Computed values

formula & symmetry & system & method & remark & result \\
\hline
Sr2CeInS5 & Cmc2_1, #36 & - & r2SCAN+rVV10 shifted to the HSE06 gap & - & a-axis refractive index at 589 nm 2.25; refractive index nb at 589 nm 2.24; real part of the refractive index for E ∥ c at 589 nm 2.26 \\
Ag2Te2O7 & Imma & - & HSE06+SOC & The holes are so heavy that they may hop rather than move in bands, which the calculation assumes & undoped electrical conductivity over relaxation time along the a axis at 600 K 0.026 ×10¹⁸ per Ω m s; undoped electrical conductivity over relaxation time along the b axis at 900 K 0.43 ×10¹⁸ per Ω m s \\
NaP15 & P-1, #2 & - & HSE06+SOC & - & Seebeck coefficient at zero doping and T = 900 K -533 μV/K \\
BiInS3 & Pnma & - & HSE06+SOC & - & undoped Seebeck coefficient α at 900 K (scattering rate ∝ DOS) -987 μV/K \\
PtCu2Au2 & Cmmm, #65 & - & DFT-r2SCAN & - & gold electric field gradient (Vzz) -4.28 ×10²¹ V/m²; η of the EFG at Au 0.68; magnitude of e²qQ/h at the Au site 56.6 MHz; highest Au NQR frequency 30.4 MHz \\
Y2Au6Zn & P-3m1, #164 & - & DFT-r2SCAN & - & gold electric field gradient (Vzz) -8.06 ×10²¹ V/m²; η of the EFG at Au 0.14; magnitude of e²qQ/h at the Au site 107 MHz; highest Au NQR frequency 53.5 MHz \\
Ba2ZnAsN & P21/m & - & HSE06+SOC & - & σ/τ (undoped, best-conducting axis, 600 K) 0.00011 ×10¹⁸ per Ω m s; electrical conductivity divided by relaxation time (undoped, second-best conducting axis, 600 K) 2.9e-05 ×10¹⁸ per Ω m s; undoped electrical conductivity over relaxation time along the third principal axis at 600 K 1.2e-05 ×10¹⁸ per Ω m s \\
SiC & P6_3mc, #186 & hole transport & r2SCAN+SOC & - & thermoelectric power (TEP) at 900 K with doping of 1e+19 per cubic centimetre 544 μV/K; thermoelectric power (TEP) at 900 K with doping of 1e+20 per cubic centimetre 347 μV/K; thermoelectric power (TEP) at 900 K with doping of 1e+21 per cubic centimetre 162 μV/K \\
Th2CuAuAl6 & P4mm, #99 & - & DFT-r2SCAN & - & magnitude of e²qQ/h at the Au site 86.1 MHz; highest Au NQR frequency 43.1 MHz \\
CrSb2 & P-1 & - & DFT-r2SCAN & - & minimum Cr–Sb interatomic distance 2.75 angstrom \\
Ni2IrPt & P4/mmm, #123 & 193Ir Mössbauer effect & DFT-r2SCAN & - & Ir quadrupole splitting 1.18 mm/s; iridium electric field gradient (Vzz) 7.64 ×10²¹ V/m²; η of the EFG at Ir 0.00 \\
MgCdO2 & Cm & Fe on Mg's site, site 2a at 0.26 0 0.76, in the growth that favours it most & r2SCAN with HSE06 band edges & further charges may be stable; Its formation energy is below zero at every Fermi level, so either the crystal takes up this defect in bulk, or a competing phase that would limit it isn't listed & formation energy with the Fermi level at midgap -1.51 eV \\